When ordered Sn0.25Ge0.75S (space group Pm) is calculated with LDA (remark: doubtful), the mean electron mass is 0.24 electron masses. When In2AlPAs2 (space group Cm) (at 2 GPa) is calculated with MS2, the mean electron mass is 0.08 electron masses. We ran GGA-PBEsol on ilmenite-type lithium tantalate (remark: doubtful) and found that its mean electron mass is 2.69 electron masses. We ran GFN1-xTB (tight binding) on GeSi2N4 (space group Cc) and found that its mean electron mass is 0.70 electron masses. When Mg2Pb3Se5 (space group I4/mmm) (+0.8% uniaxial strain along [100]) is calculated with optB88-vdW, the mean electron mass is 0.21 electron masses. We ran GGA-PBE on TaSbO5 (space group Amm2) and found that its mean electron mass is 0.51 electron masses. We ran GGA-PBE on cubic barium titanate (space group Pm-3m) (-1% biaxial strain in the (111) plane) and found that its mean electron mass is 0.59 electron masses. Experimentally, BaTiO3 (P4mm) has an electron mass of 6.5 m_e (n-type). When ordered SnS1.5Se0.5 (space group Imm2) (+1.2% uniaxial strain along [100]) is calculated with LDA, the mean electron mass is 0.39 electron masses. When cubic potassium bismuthide is calculated with GGA-PBEsol (remark: doubtful: the gap is so narrow that the bands may be inverted), the mean electron mass is 0.04 electron masses. We ran GGA-PBE on InGaAl2Sb4 (space group P-4m2) (+1% uniaxial strain along [110]) (remark: doubtful: the gap is so narrow that the bands may be inverted) and found that its mean electron mass is 0.02 electron masses. We ran WC on ordered GaP0.8As0.2 (space group I-4m2) (remark: doubtful) and found that its mean electron mass is 0.15 electron masses. When Li2Be2AsSb (space group P-6m2) is calculated with GGA-PBEsol (remark: doubtful), the mean electron mass is 0.21 electron masses.